formula & symmetry & system & theory & work function [eV] \\
\hline
W2AlGeSi2 & Aem2, No. 39 & (100) facet & r2SCAN & 4.32 \\
Mg13In4Al12 & I-43m, No. 217 & (100) facet & r2SCAN & 4.05 \\
PaV2Ge2C & P4/mmm & (001) surface & r2SCAN & 3.17 \\
LiPdIn2 & Fm-3m & (111) surface & r2SCAN+rVV10 & 3.57 \\